Compound & Case & Method & Remark & Adsorption energy penalty vs. the clean surface (positive = weaker binding) [eV] \\
\hline
H adatom on Ru(0001) at an hfac precoverage of 1.3×10¹⁴ cm⁻² & 1.59 nm² cell, hfac: hexafluoroacetylacetonate & optB88-vdW//rev-vdW-DF2 & the same calculation in rev-vdW-DF2 missed its lab check on clean surfaces; the clean surface's cell may differ in width & 0.00 \\